Calculated properties

- C_Ga near the Al2O3/GaN(0001) interface, 1.3 Å from the Al2O3/Ga-face GaN(0001) interface (interface 1), on the GaN side: TASK (remark: one site in one model; shallow levels aren't counted; includes a wider rearrangement of the stack) stable charge with the Fermi level at the VBM of GaN 1 e, stable charge with the Fermi level at the CBM of GaN -3 e
- N vacancy with added OH near the interface of Si3N4 on the polar faces of GaN, 1.2 Å deep in a-Si3N4 on Ga-face GaN (0001), interface 1: r²SCAN (remark: one site in one model; shallow levels aren't counted; the passivant doesn't stay bonded at the defect) stable charge with the Fermi level at the VBM of GaN 2 e, stable charge with the Fermi level at the CBM of GaN 0.00 e